DFT results

HCOOH* dissociation to HCOO* + H* on Br/Mo(321) with 6.3 Br atoms/nm² (periodic surface cell of 1.11 square nanometres) was studied in RPBE//rev-vdW-DF2, where its reverse barrier height, E_b,rev, from products at infinite separation on the surface equals 1.27 eV and its ΔΔE_TS (covered − clean, each vs. gas phase) equals 0.45 eV.